the reaction Rh(hfac)(CO)2* → Rh(CO)2* + hfac* on Rh(211) precovered with 5.6 NH per nm², 1.78 nm² cell, hfac: hexafluoroacetylacetonate by rev-vdW-DF2 (remark: a lower path may have been missed; DFT didn't follow the whole path) → Rh-O distance in the transition state (breaking bond) 2.71 Å, magnitude of the transition state's imaginary frequency (rigid slab) 21 cm-1, net Bader charge on the adsorbate in the transition state -1.01 e, zero-point correction to the forward barrier 0.01 eV